Simulation summary

r2SCAN+rVV10 run on non-crystalline Si4O5N2, reaction Si-O + H2O → Si-OH + H-O of one molecule with one Si-O bond, r(Si–O) = 1.67 Å, θ(Si–O–Si) = 91°, one bond selected for low E_product, attacked Si CN = 3 (O) + 1 (N), leaving O CN = 2 (Si) (remark: not checked against measurements; a learned potential made the glass) finished: pre-reactive complex energy relative to the separated reactants (free molecule and empty glass) = -0.70 eV
r2SCAN+rVV10 run on a-SiCN:H with 39 at.% H (modeled as Si36N22C28H54), reaction Si-C + H2S → Si-SH + H-C of one molecule with one Si-C bond, one bond chosen as representative, 1.84 Å long, coordination 2 N + 2 C at the attacked Si and 2 H + 2 Si at the leaving C, angles to the bond at that C 106°, 113°, 114° (remark: not checked against measurements; the glass is a bond-switching model) finished: pre-reactive complex energy relative to the separated reactants (free molecule and empty glass) = 0.71 eV
PBE0-D3(BJ) on r2SCAN+rVV10 geometries run on Si32P4O74 model of phosphosilicate glass with one phosphorus atom per eight silicon atoms, reaction Si-O + H2 → Si-H + H-O of one molecule with one Si-O bond, one typical bond, r = 1.62 Å, θ(Si–O–Si) = 137°, nearest neighbors of attacked Si: 4 O, of leaving O: 2 Si (remark: not checked against measurements; the glass is a bond-switching model) finished: pre-reactive complex energy relative to the separated reactants (free molecule and empty glass) = 0.03 eV
PBE0-D3(BJ) on r2SCAN+rVV10 geometries run on porous organosilica glass (SiCOH) with Me/Si = 2/3 (simulation cell: Si27C18O45H54), reaction Si-CH3 + HF → Si-F + CH4 of one molecule with one Si-CH3 bond, one bond chosen as representative, 1.84 Å long, coordination 3 O + 1 C at the attacked Si and 3 H + 1 Si at the leaving C, angles to the bond at that C 111°, 111°, 111° (remark: not checked against measurements; the glass is a bond-switching model) finished: pre-reactive complex energy relative to the separated reactants (free molecule and empty glass) = -0.16 eV